Calculated properties

lone Os adatom at an A-type step edge on the Os(0001) surface
functional: transition-state theory on RPBE with r²SCAN+rVV10's prefactor
remark: the same calculation in r2SCAN+rVV10 missed its lab check on barriers
rate per path of hopping along the step's foot (25 °C): 4.4e-16 s⁻¹
rate per path of hopping along the step's foot (100 °C): 2e-10 s⁻¹
rate per path of hopping along the step's foot (250 °C): 0.00056 s⁻¹
rate per path of hopping along the step's foot (400 °C): 2.1 s⁻¹

adsorbed O atom on Si-precovered Mo(110), Si precoverage 16.9 × 10¹⁴ cm⁻², 1.12 nm² of surface per periodic cell
functional: r²SCAN+rVV10//rev-vdW-DF2
remark: the same calculation in rev-vdW-DF2 missed its lab check on clean surfaces; the surface itself rearranges; the layer rearranges into a higher form than its reference, and a lower one may exist
formation energy (against H2O(g) and H2(g)): -0.98 eV
change in adsorption energy from the clean surface (positive if weaker): 0.94 eV

4H-SiC, W at an interstitial site (Wᵢ), 4H polytype, charge +2, atom: Si with 3 C at 1.76 to 1.92 Å and 1 W at 2.24 Å, 2.2 Å from the defect
functional: PBEsol ΔSCF on r²SCAN geometries
remark: such values missed their lab check; the frozen core may make Si's shifts 10 to 20% too large
core-level Si 2p binding-energy shift (relative to the same site in the perfect crystal): 0.98 eV
core-level Si 2p binding-energy shift (relative to the mean over Si's sites in the perfect crystal): 1.00 eV

amorphous SiO2 with 4.1 OH per nm², reaction O-H* + Mo(PhEt)2 → O-Mo(PhEt)(PhEt·H)* (Mo(PhEt)2 = bis(ethylbenzene)molybdenum) at a full inhibitor layer of trimethoxy(propyl)silane (bound by Si(nPr)(OMe)3 + H* → SiC5H13O2* + CH4O; 2.8 per nm²), less one molecule per cell,, 1.45 nm² cell, gas at 10 Pa
functional: transition-state theory on r²SCAN+rVV10
remark: not checked against measurements; a spectator ligand has slipped on or left its metal; an unconfirmed saddle; one patch of a glass that a learned potential made; the product can fall back, so it assumes a further step that takes 1 s; the slab has a lower form; with estimated vibrations
log10 of the net rate per site in s⁻¹, ignoring competing reactions (150 °C): -19.0
log10 of the net rate per site in s⁻¹, ignoring competing reactions (250 °C): -18.4
log10 of the net rate per site in s⁻¹, ignoring competing reactions (350 °C): -17.9

rhombohedral ZnInGaO₄ [R3m], Zr substitutional on Zn (ZrZn), ordered structure, +2 charge state, defect concentration 1×10²⁰ cm⁻³, electron-phonon scattering neglected
functional: HSE06 (partly with r²SCAN force constants) + T-matrix and Boltzmann transport
remark: the same calculation in r2SCAN missed its lab check on dopants that give free carriers; the defect's scattering is probably a little low; the real, disordered material conducts heat much less well
mean phonon-defect scattering rate (0.5 THz): 0.015 ns⁻¹
mean phonon-defect scattering rate (1 THz): 0.22 ns⁻¹
mean phonon-defect scattering rate (1.5 THz): 1.3 ns⁻¹
mean phonon-defect scattering rate (2 THz): 6.9 ns⁻¹
mean phonon-defect scattering rate (3 THz): 50 ns⁻¹
mean phonon-defect scattering rate (4 THz): 29 ns⁻¹

monoclinic ZrO₂ [P2₁/c], Bi substitutional on Zr (BiZr), minimum-energy configuration at every charge state
functional: HSE06
remark: not checked against measurements
lowest principal value of the elastic dipole (positive if it expands the crystal) (charge -1, Fermi level at the valence band top): 11.0 eV
middle principal value of the elastic dipole (positive if it expands the crystal) (charge -1, Fermi level at the valence band top): 15.2 eV
highest principal value of the elastic dipole (positive if it expands the crystal) (charge -1, Fermi level at the valence band top): 18.6 eV

monoclinic HfO₂ [P2₁/c], F substitutional on O adjacent to H at an interstitial site (F_O–Hᵢ), at the O site with 3 Hf neighbors (average distance 2.08 Å), spin moment 1 μB in the +1 charge state and 0 μB in the 0 charge state, with the +1 charge state in a metastable structure
functional: DD-r²SCAN
remark: one charge is never the lowest (negative U); one vibration describes it poorly; such barriers missed their lab check, and real ones can be far lower
classical capture barrier from the configuration-coordinate curves (electron capture at charge +1): 0.38 eV
Marcus capture barrier (electron capture at charge +1): 0.41 eV

gas-phase dissociative ionization e⁻ + HfCl3(OMe) → HfCl3⁺ + OCH3 + 2 e⁻
functional: ωB97M-V//ωB97X-D3(BJ)
remark: not checked against measurements
thermochemical threshold energy at 0 K: 13.12 eV

isolated Pt adatom on the clean, Ti-terminated TiN(111) surface
functional: rev-vdW-DF2
remark: the same calculation in r2SCAN+rVV10 missed its lab check on barriers; the program warned about an electronic state
hopping diffusion barrier in the easiest direction: 0.257 eV

amorphous Ga2O3, hydroxyl's O at an O vacancy holding two H (charge +2)
functional: LAK ΔSCF on r²SCAN geometries
remark: a learned potential made the glass
scatter (1σ) of the core-level O 1s binding-energy shift (over 4 sites): 0.25 eV

Cu(111) with an adatom, reaction Cu(hfac)* → Cu(hfac)(g) at the added Cu atom (originally bonded to 3 Cu), 1.37 nm² cell
functional: r²SCAN+rVV10
remark: not checked against measurements
desorption energy of the etch product: 2.72 eV

gas-phase reaction ZrCl(OH)3 → Zr(OH)3 + Cl
functional: a collision-limit estimate on ωB97M-V//PBE0-D3(BJ)
remark: not checked against measurements
log10 of an upper bound on the high-pressure rate constant in s⁻¹ (200 °C): -38.8
log10 of an upper bound on the high-pressure rate constant in s⁻¹ (300 °C): -29.3
log10 of an upper bound on the high-pressure rate constant in s⁻¹ (400 °C): -22.6

dissociative attachment process e + PI₃ → I + PI₂⁻ in the gas phase
functional: CCSD(T)//ωB97X-D3(BJ)
remark: not checked against measurements
thermochemical threshold energy at 0 K: -0.33 eV

wurtzite-type AlN with indium substituted on 8.33% of the cation sites, (0001) film under -2% biaxial strain, one quasirandom Al₄₄In₄N₄₈ supercell, lowest of the unconstrained polarization-reversal paths found, 48 f.u. reversed
functional: r²SCAN+rVV10
remark: not checked against measurements
switching barrier: 100.7 meV per formula unit

wurtzite AlN with Gd on 33.3% of the cation sites, (0001) film at 0% biaxial strain, one quasi-random Al32Gd16N48 cell, single domain
functional: r²SCAN+rVV10
remark: not checked against measurements
elastic constant C11: 245 GPa
elastic constant C12: 127 GPa
elastic constant C13: 119 GPa
elastic constant C33: 238 GPa
elastic constant C44: 67 GPa

reaction TiHCpCl2* + H* → TiCpCl2* + H2* on Al-terminated Al3Ti(110)
functional: harmonic transition-state theory on RPBE//rev-vdW-DF2
remark: no saddle, and the path may rise further
log10 of the forward rate constant in s⁻¹ (200 °C, per site at unit coverages): 5.1
log10 of the forward rate constant in s⁻¹ (300 °C, per site at unit coverages): 6.4
log10 of the forward rate constant in s⁻¹ (400 °C, per site at unit coverages): 7.3
log10 of the backward rate constant in s⁻¹ (300 °C, per site at unit coverages): 3.3

pristine RuAl(110), surface Ru atom (bonded to 6 Al and 4 Ru, and to 2 C of the adsorbate; 0.2 Å above the adsorbate-free surface's top heavy atom; one of 2 alike) beside intact adsorbed pyridine, coverage 1.00 × 10¹⁴ cm⁻²
functional: RPBE ΔSCF on r²SCAN+rVV10 geometries
remark: its lab check passed, but had no case like this
core-level Ru 3d5/2 binding-energy shift (relative to the substrate's own line): 0.24 eV

product complex for Si(OCH₃)₃(CH₂CH₂CH₃) + Si(O)(OSiH₃)₃ → Si(OCH₂)(OCH₃)₂(CH₂CH₂CH₃) + Si(OH)(OSiH₃)₃ in the gas phase, doublet; second reactant: a molecular model of a non-bridging oxygen, which is an Si-O radical; surface modeled: silica
functional: ωB97M-V//ωB97X-D3(BJ)
remark: not checked against measurements
enthalpy at 298 K relative to the separated reactants: -150.4 kJ/mol

SiH₂N(CH₃)₂ adsorbed on the Co/Si-terminated CoSi(100) surface
functional: RPBE//rev-vdW-DF2
remark: the same calculation in rev-vdW-DF2 missed its lab check
formation energy (against CH4(g), NH3(g), SiH4(g) and H2(g)): 1.27 eV

amorphous Si3N4, reaction Si-N + H2S → Si-SH + H-N of one molecule with one Si-N bond, at one 1.65 Å bond picked for a low transition state and for a low product, with the attacked Si bonded to 4 N, and the leaving N to 3 Si at angles of 118° and 132° to the bond
functional: r²SCAN+rVV10
remark: a learned potential made the glass; the molecule splits at another bond first; the attacked bond doesn't fully break
calculated gap of the cell at Γ (in the product): 3.17 eV

GaN (wurtzite), Mg content 25% and Nb content 12.5% of cation sites, stress-free, single Ga₃₀Mg₁₂Nb₆N₄₈ special quasirandom structure, lowest-barrier path found without constraints for polarization reversal in 48 formula units
functional: PBEsol
remark: not checked against measurements
switching barrier: 73.5 meV per formula unit

4L-WS₂ (AbA BcB CaC AcA), site letters run upward through the stack, cations lowercase and anions uppercase
functional: r²SCAN+rVV10
lattice constant (fixed at the lone layer's): 3.173 Å

columnar-ordered Mg-substituted wurtzite ZnO (Mg on 25% of cation sites, filled columns parallel to the c axis), unstrained Zn₃₆Mg₁₂O₄₈ supercell
functional: PBEsol
remark: the same calculation in r2SCAN+rVV10 missed its lab check
optical permittivity perpendicular to c: 4.31
optical permittivity along c: 4.40

amorphous indium zinc oxide with an atomic In:Zn ratio of 1:3, H atom (neighbours Zn at 1.71 Å (which has 3 O), In at 1.80 Å (5 O); nearest O at 2.51 and 2.54 Å; H at 2.09 Å) at an O vacancy holding two H (charge 0; as two H on metals; the missing O was bonded to 3 In and 1 Zn; nearest metals In at 2.1 Å, Zn at 2.1 Å, In at 2.2 Å, In at 2.6 Å and Zn at 2.9 Å)
functional: r²SCAN
remark: such values missed their lab check, which had only other elements; a learned potential made the glass
quadrupole coupling C_Q of ²H: 0.070 MHz
field-gradient asymmetry η: 0.24

interface between SiO₂ and Si(001) in model 3, Si dangling bond (backed by three Si, a centre of the Pb family) with added F near the interface, 0.9 Å from interface 1 on the Si side
functional: HISS
remark: one site in one model; the site was built around H, so may be tight; a lower structure may be missing; not checked against measurements
passivation reaction energy (negative if exothermic) exchanging atoms with F2 molecules (Fermi level at mid-gap of Si): -5.07 eV
passivation reaction energy (negative if exothermic) from HF, releasing 1/2 H2 (Fermi level at mid-gap of Si): -2.03 eV

otherwise H-covered Si(110), reaction SiH2CH3* + H* → SiH2* + CH4(g) (elimination from an adsorbed fragment; the group's CH3 leaves with the other site's H) at two bonded surface atoms (Si-SiH2CH3 and Si-H), 1.25 nm² cell
functional: transition-state theory on HSE06-D3(BJ)//r²SCAN+rVV10 with a ωB97M-V cluster correction
remark: not checked against measurements
log10 of the rate constant of crossing the barrier in s⁻¹ (400 °C): -8.5
log10 of the rate constant of crossing the barrier in s⁻¹ (600 °C): -3.4
log10 of the rate constant of crossing the barrier in s⁻¹ (800 °C): -0.2
log10 of the rate constant of crossing the barrier in s⁻¹ (1000 °C): 2.0

amorphous phase of AlN
functional: HSE06 on r²SCAN+rVV10 cells
remark: a learned potential made the glass
calculated gap with tail states: 3.54 eV

rutile GeO₂, S substitutional on O (SO), neutral, defect concentration 1 × 10²⁰ cm⁻³
functional: PBEsol (partly with r²SCAN force constants) + T-matrix and Boltzmann transport
remark: the same calculation in r2SCAN missed its lab check
mean phonon-defect scattering rate (1.5 THz): 0.46 ns⁻¹
mean phonon-defect scattering rate (2 THz): 1.6 ns⁻¹
mean phonon-defect scattering rate (3 THz): 14 ns⁻¹
mean phonon-defect scattering rate (4 THz): 76 ns⁻¹
mean phonon-defect scattering rate (6 THz): 74 ns⁻¹
mean phonon-defect scattering rate (8 THz): 62 ns⁻¹

gas-phase dissociative ionization e⁻ + ZrCl4(SMe2) → ZrCl4 + Me2S⁺ + 2 e⁻
functional: ωB97M-V//ωB97X-D3(BJ)
remark: not checked against measurements
thermochemical threshold energy at 0 K: 9.34 eV

clean Ru(0001) surface, bis(ethylcyclopentadienyl)ruthenium adsorbed on a full inhibitor layer of butylphosphonic acid (bound by BuPO3H2 → PC4H10O3* + ½ H2; 5.7 per nm²), cell footprint 1.57 nm²
functional: r²SCAN+rVV10
remark: the reference layer relaxed to a lower form
shortest distance from the molecule's H to an inhibitor's H: 2.27 Å
height of the precursor's Ru above the undisturbed layer's top heavy atom: 2.6 Å
net Bader charge of the adsorbed molecule: 0.01 e

4-layer stack of H-MoTe2 in AbA CaC AcA CaC stacking, site letters run upward through the stack, cations lowercase and anions uppercase
functional: HSE06-D3(BJ) on r²SCAN+rVV10 geometries
remark: not checked against measurements
electrostatic potential step (vacuum above minus below): 51.6 mV
out-of-plane 2D polarization (positive upward): 0.457 pC/m

aqueous oxidation of the Si-Si bond of SiH2(OH)-SiH2PH2 (a cluster model of phosphorus-doped silicon) by H2O2, with 3 extra water molecules treated explicitly, 1 mol L⁻¹ etchant, oxidation via a multistep mechanism
functional: ωB97M-V/SMD//B3LYP-D4
remark: this method missed its lab check
Gibbs energy of the reactant complex relative to the separated reactants (25 °C): 26.5 kJ/mol
Gibbs energy of the first intermediate relative to the separated reactants (adduct, 25 °C): 81.5 kJ/mol
Gibbs energy of the second transition state relative to the separated reactants (2 H transfers, 25 °C): 86.8 kJ/mol
Gibbs energy of the second intermediate relative to the separated reactants (adduct, 25 °C): 41.4 kJ/mol
Gibbs energy of the third transition state relative to the separated reactants (Si-O forms, Si-Si breaks, O-O breaks and 3 H transfers, 25 °C): 92.2 kJ/mol
Gibbs energy of the product complex relative to the separated reactants (25 °C): -519.4 kJ/mol